First-principles data

Task: estimate the DFT (r2SCAN) result for MnPt5Si (space group #123).
Answer: maximum local magnetic moment 4.10 μB, Js 0.48 T, magnitude of the spin polarisation of the Fermi-level density of states 18 % and FM stabilisation energy against the most favourable competing order 40 meV per magnetic atom

Q: What does r2SCAN+U give for Ca3CuFe12Ti16O48 (space group P1) (remark: the magnetic order is undecided)?
A: The maximum local magnetic moment is 3.97 μB, the Js is 0.10 T and the FM stabilisation energy against the most favourable competing order is -1 meV per magnetic atom.

Q: What does DFT (r2SCAN) give for La5Bi3 (space group #193) (remark: the magnetic order is undecided)?
A: The maximum local magnetic moment is 0.31 μB, the Js is 0.07 T, the magnitude of the spin polarisation of the Fermi-level density of states is 19 % and the FM stabilisation energy against the most favourable competing order is 1 meV per magnetic atom.

Task: estimate the DFT (r2SCAN) result for MnFeGa2 (space group #47).
Answer: maximum local magnetic moment 3.36 μB, Js 0.00 T, magnitude of the spin polarisation of the Fermi-level density of states 0.00 % and FM stabilisation energy against the most favourable competing order -73 meV per magnetic atom